First-principles data

Task: estimate the r2SCAN shifted to the HSE06 gap result for Ca<sub>2</sub>F<sub>8</sub>GaIn in P2/m, no. 10.
Answer: principal refractive index at 589 nm (axis inclined 16° to c) 1.61, n (E ∥ b, λ = 589 nm) 1.65 and refractive index n at 16° from [100] (λ = 589 nm) 1.71

Q: What does r2SCAN shifted to the HSE06 gap give for zircon-type lutetium orthovanadate in I4<sub>1</sub>/amd, no. 141?
A: The RI (long-wavelength limit) is 2.08, the ε<sub>∞</sub> is 4.31, the refractive index at a wavelength of 589 nm is 2.13, the long-wavelength birefringence is 0.161, the birefringence Δn at 589 nm is 0.175 and the Abbe number V<sub>d</sub> is 28.

Q: What does r2SCAN give for AuNbPd in Pnma, no. 62?
A: The mean atoms-in-molecules (AIM) basin volume for Nb is 13.6 Å3, the mean atoms-in-molecules (AIM) basin volume for Pd is 16.5 Å3 and the mean atoms-in-molecules (AIM) basin volume for Au is 18.9 Å3.

Q: What does r2SCAN give for PdZn<sub>15</sub> in P-6m2, no. 187?
A: The atomic volume is 14.0 Å^3/atom.

Q: What does r2SCAN give for Au<sub>3</sub>MgSr<sub>3</sub> in C2/m, no. 12 (remark: metallic, and in good metals electrons carry most of the heat)?
A: The B/G ratio is 2.35, the v<sub>l</sub> is 2.94 km s⁻¹, the transverse wave speed c<sub>T</sub> is 1.53 km s⁻¹, the v<sub>m</sub> is 1.71 km s⁻¹, the Debye characteristic temperature is 167 K and the minimal lattice thermal conductivity (k<sub>min</sub>) is 0.36 W/mK.

Q: What does r2SCAN give for CaCl<sub>2</sub>H<sub>2</sub>O<sub>2</sub>Sr in P3m1, no. 156?
A: The electron effective mass m<sub>n</sub>* (density of states) is 0.42 m0, the conduction band effective density of states N<sub>c</sub> at 300 K is 6.9e+18 cm⁻³, the CB1–CB2 separation is 0.82 eV, the m<sub>h</sub> is 6.3 m0, the m<sub>dh</sub>* is 9.9 m0 and the effective density of states for holes at T = 300 K is 7.9e+20 cm⁻³.

Task: estimate the r2SCAN result for Al<sub>5</sub>Ni<sub>6</sub>Zn in Cmmm, no. 65.
Answer: CIELAB lightness 67, CIELAB a* 6, color parameter b* -2 and CIE 1976 a,b chroma 7

Task: estimate the r2SCAN result for FeNi<sub>4</sub>Pt<sub>3</sub> in Immm, no. 71.
Answer: net spin moment 0.96 Bohr magnetons per atom